Computed values

With r2SCAN+rVV10//rev-vdW-DF2, we obtain for Si₂H₆* on Ir(111) at an acac precoverage of 1.9 nm⁻² (1.61 nm² cell, acac: acetylacetonate) (remark: the same calculation in rev-vdW-DF2 missed its lab check on clean surfaces; an adsorbed state may be short-lived; only a state on top of the layer, and a chemisorbed one may have been missed; it may split as it lands) a ΔE_ads (negative for stable adsorption) of -0.28 eV.